{"compound": "InGaZnO4", "space_group": "P2/m", "system": "Al on Zn's site next to a vacancy of Zn, an ordered alloy", "method": "HSE", "binding energy (positive = bound) for (Al(Zn)-V(Zn))^{-1} from Al(Zn)^{+1} + V(Zn)^{-2} [eV]": 0.92}
{"compound": "baddeleyite (ZrO2)", "system": "(Cl(O) + Ta(Zr)) complex", "method": "HSE", "binding energy (positive = bound) for EF at midgap [eV]": -0.24, "binding energy (positive = bound) for EF at the CBM [eV]": 0.82, "binding energy (positive = bound) for neutral defects [eV]": 0.54}
{"compound": "corundum (Al2O3)", "system": "(Ca(Al) + Cu(i)) complex", "method": "r²SCAN", "remark": "Ca_Al–Cu_i(+3) may not be converged", "binding energy (positive = bound) for (Ca(Al)-Cu(i))^{+3} from Ca(Al)^{0} + Cu(i)^{+3} [eV]": 0.63}
{"compound": "low quartz (SiO2)", "system": "(Ga(Si) + Mg(Si)) complex", "method": "PBE0", "remark": "Ga_Si–Mg_Si(-3) may not be converged", "binding energy (positive = bound) for (Ga(Si)-Mg(Si))^{-3} from Ga(Si)^{-1} + Mg(Si)^{-2} [eV]": -2.12}